crystal & space group & case & theory & remark & formation energy [eV] \\
\hline
PbCd5S3Se3 & Cm & neutral Cd vacancy (site 3 of 5), 36-atom cell, from the pure elements & LDA & doubtful: it includes the strain energy of another functional's geometry & 2.93 \\